With GGA-PBEsol, we obtain for CoFe4Mn2(11-20) surface [R3m] (3.6 Å film) (remark: doubtful) an electron work function of 4.13 eV.

With AM05, we obtain for Zn2Au2LaMg(10-10) surface [P-3m1] (7.8 Å film) an electron work function of 3.22 eV.

Calculations on ZnCuPd3(001) surface [Cmcm] (8.1 Å film) with HSE12s yield an electron work function of 4.77 eV.

Calculations on a slab cut parallel to the (010) plane of CuAl2 (about 8 Å thick ({110} on the underlying cubic axes)) with HSE06 hybrid DFT yield an electron work function of 4.27 eV.

With HISS, we obtain for RuAsSe(001) surface [P2_1/c] (14.1 Å film) (remark: doubtful) an electron work function of 5.08 eV.

With HSE12s, we obtain for Al6Cu5Ni(010) surface [Cmmm] (12.3 Å film) (remark: doubtful: the k-mesh, or the interpolation on it, may be too coarse) an electron work function of 4.59 eV.

With vdW-DF-cx, we obtain for a (001) film of NbV6Mo2 (about 9 Å thick (on the ordered crystal's own axes), with Cr for the outermost V) an electron work function of 3.70 eV.

Calculations on the (100) surface of AgCuF3 [Pnma] (5.5 Å film) with WC yield an electron work function of 6.21 eV.